Relaxed structures from a DFT study of the recoil ejection of AlCl(OH2) from the surface of a rearranged form of amorphous Al2O3 with OH, then modified (added HCl: 3.6 per nm²)

They can include metastable forms, forms that only their symmetry keeps from distorting, and reference structures, such as a clean host or a free molecule. Many lattices were held, and may come from another functional. Learned potentials proposed many of the starting structures, and made any amorphous part.

A slab (36 Al, 4 Cl, 18 H and 61 O atoms), relaxed in r2SCAN with the first 52 atoms held:
119
Lattice="10.3634 0 0 -0.0736 10.699 0 0 0 25.7" pbc="T T F"
H 0.559 4.656 2
H 9.607 0.713 2.198
H 5.632 10.403 2.731
O 0.467 5.129 2.829
O 9.748 10.666 2.761
H 9.216 6.821 3.071
O 5.081 10.394 3.52
H 5.85 3.325 3.611
H 1.074 0.032 3.696
O 8.667 6.339 3.703
O 9.895 2.857 3.856
O 7.309 9.059 3.923
O 7.394 1.112 4.008
O 5.21 2.731 4.013
O 2.407 3.369 4.13
Al 9.449 4.684 4.081
Al 1.776 5.05 4.104
O 2.843 6.349 4.106
Al 8.641 10.293 4.097
O 1.708 0.529 4.281
Al 1.059 2.227 4.485
Al 5.694 1.061 4.626
O 7.882 4.029 4.639
O 9.609 8.793 4.656
Al 8.473 2.212 4.85
Al 5.698 9.097 4.78
Al 8.071 7.672 4.858
O 3.776 9.044 5.201
Al 3.864 3.176 5.336
O 0.419 4.942 5.326
O 9.387 0.712 5.424
Al 3.141 7.388 5.432
O 4.031 1.361 5.509
O 6.329 7.542 5.528
Al 2.936 10.63 5.5
O 5.972 10.427 5.972
Al 6.879 4.149 6.114
O 0.801 2.328 6.245
O 5.134 4.168 6.174
Al 10.305 8.272 6.16
O 1.593 7.613 6.329
O 9.011 7.104 6.36
O 7.605 2.534 6.503
O 2.728 4.054 6.619
Al 0.226 0.58 6.739
O 4.096 6.629 6.674
Al 0.954 4.024 6.782
O 1.936 10.629 6.955
O 7.274 5.504 7.122
Al 5.875 6.843 7.183
O 9.971 9.604 7.252
Al 4.009 4.947 7.604
Al 6.008 10.048 7.683
Al 8.957 5.978 7.768
O 10.004 4.476 7.875
Al 1.748 7.192 8.049
Al 7.969 1.807 8.078
O 9.765 1.325 8.244
O 7.589 0.043 8.304
O 6.207 8.345 8.256
H 5.043 2.969 8.503
O 0.054 7.066 8.529
Al 2.738 10.31 8.497
O 2.526 5.71 8.592
O 5.279 5.79 8.621
O 4.534 10.49 8.618
O 4.164 3.382 8.658
Al 9.107 9.964 8.77
O 2.406 8.598 8.914
H 5.954 5.189 8.971
O 6.826 2.658 9.055
O 2.248 1.032 9.331
O 1.432 3.335 9.494
O 8.609 5.597 9.619
Al 10.142 4.259 9.685
O 8.583 8.514 9.728
Al 0.536 1.622 9.799
Al 3.091 2.558 9.862
Al 6.835 8.455 9.989
O 10.179 10.603 10.087
Al 2.246 5.302 10.29
Al 9.862 7.093 10.288
Al 4.772 0.015 10.464
O 9.599 2.745 10.506
O 4.588 1.77 10.636
Al 6.073 2.825 10.609
O 0.567 5.554 10.647
Al 2.605 8.318 10.69
H 0.076 9.992 10.793
O 6.323 10.021 10.806
O 6.027 4.594 10.936
O 3.313 6.693 10.92
O 6.345 7.046 10.927
O 3.256 4.054 11.11
Al 7.58 5.626 11.115
O 0.85 8.189 11.106
O 3.417 9.759 11.098
Al 4.933 6.003 11.342
O 1.56 1.566 11.625
H 2.027 0.735 11.837
O 7.07 1.994 11.772
O 8.831 6.836 11.809
Al 8.764 2.557 12.085
H 3.234 3.919 12.07
H 0.619 8.399 12.065
O 8.302 4.364 12.231
Al 7.153 0.215 12.271
H 8.489 7.613 12.275
O 8.873 0.738 12.471
H 1.155 1.955 12.452
H 8.988 4.794 12.766
H 9.578 0.247 12.947
O 7.689 9.166 13.041
Cl 4.819 5.884 13.482
H 8.622 9.198 13.466
Cl 5.524 0.231 13.697
Cl 10.34 2.961 13.686
H 7.036 8.867 13.697
Cl 0.143 9.318 13.736
